Computed values

At the DFT (r2SCAN) level, SrIn2SnO6 (space group R-3, No. 148) (biaxially strained by +0.5% in the (0001) plane) shows an effective mass of electrons of 0.34 m₀.

At the DFT (PBEsol) level, CsIO3 (space group R3m, No. 160) (-2.4% (0001) biaxial strain, out-of-plane dimension fixed) (remark: doubtful: two programs disagree under PBEsol) shows an effective mass of electrons of 0.45 m₀.

At the r2SCAN+D3(BJ) level, CuC2N3 (space group Cmcm, No. 63) (-2% axial strain in the [001] direction) shows an effective mass of electrons of 0.38 m₀.

At the DFT (r2SCAN) level, Ga4In4P5As3 (space group Pmm2, No. 25) shows an effective mass of electrons of 0.07 m₀.